Simulation summary

Crystal & Case & Functional & Remark & log₁₀ of the pseudo-first-order rate constant per bond in s⁻¹, in equilibrium with gas at 1 bar and 25 °C \\
\hline
amorphous-phase Ga$_{2}$O$_{3}$ & reaction Ga-O + NH3 → Ga-NH2 + H-O of one molecule with one Ga-O bond, one bond chosen as representative, 1.84 Å long, coordination 4 O at the attacked Ga and 3 Ga at the leaving O, angles to the bond at that O 114° and 114° & transition-state theory on r2SCAN+rVV10 & not checked against measurements; a learned potential made the glass; other bonds change too; may be several orders of magnitude too high; the search is unsure in glasses with a metal; the attacked bond doesn't fully break; includes a lasting rearrangement of the glass; no tunnelling or back reaction & -37.1 \\
hydrogenated amorphous silicon (a-Si:H) containing 10% hydrogen (H$_{12}$Si$_{108}$ supercell) & reaction Si-H + CH3OH → Si-OCH3 + H2 of one molecule with one Si-H bond, single 1.5 Å Si–H bond, a low-TS choice, attacked Si with r(Si–H) = 1.50 Å and r(Si–Si) = 2.35, 2.45, 2.49 Å, leaving H linked to 1 Si & transition-state theory on r2SCAN+rVV10 & not checked against measurements; a learned potential made the glass; other bonds change too; some cells of the glass have a lower form; may be several orders of magnitude too high; counted from a lower form of the glass; no tunnelling or back reaction & -16.8 \\
amorphous-phase SnO$_{2}$ & reaction Sn-O + NH3 → Sn-NH2 + H-O of one molecule with one Sn-O bond, attack on the Sn of an SnO5 unit at one 2.05 Å bond chosen for a low saddle point, leaving O shared by 3 Sn at 106° and 126° to that bond & transition-state theory on r2SCAN+rVV10 & not checked against measurements; a learned potential made the glass; other bonds change too; may be several orders of magnitude too high; the search is unsure in glasses with a metal; the attacked bond doesn't fully break; no tunnelling or back reaction & 2.0 \\